Calculated properties

Calculations on the reaction O-H* + Y(MeCp)3 → O-Y(MeCp)2* + MeCpH (Y(MeCp)3 = tris(methylcyclopentadienyl)yttrium) at a full inhibitor layer of (dimethylamino)trimethylsilane (bound by SiMe3(NMe2) + H* → SiC3H9* + C2H7N; 2.5 per nm²) on amorphous HfO2 with 6.7 OH per nm² (1.19 nm² cell, gas at 10 Pa) with transition-state theory on r2SCAN+rVV10 (remark: not checked against measurements; a surface atom is drawn up, over an unknown barrier; an unconfirmed saddle; one patch of a glass that a learned potential made; with estimated vibrations) yield an Arrhenius activation energy of the reaction from the adsorbed state at 250 °C of 2.43 eV, a log10(A / s⁻¹) for the reaction from the adsorbed state at 250 °C of 11.1, a log10 of the forward rate constant from the adsorbed state (s⁻¹) at 250 °C of -12.4, a log10 of the rate constant of the reverse reaction in s⁻¹ at 250 °C of 7.5 and a log10 of the probability of reaction per gas-surface collision at 250 °C of -23.1.